Computed values

Gd2S3-type scandium sesquioxide, (100) face, 5.6 Å film by r2SCAN+rVV10 → ionization potential 7.09 eV
Cu2InAlS2Se2 [C2], (100) surface, 13.8 Å film by DFT (PBEsol) → ionization potential 4.90 eV
MgZnSi2O6 [C2/c, No. 15], (001) face, 9.9 Å film by hybrid DFT (HSE06) → ionization potential 7.60 eV
YWN3 [Pmc2_1, No. 26], (010) face, 17.7 Å film by HISS → ionization potential 5.86 eV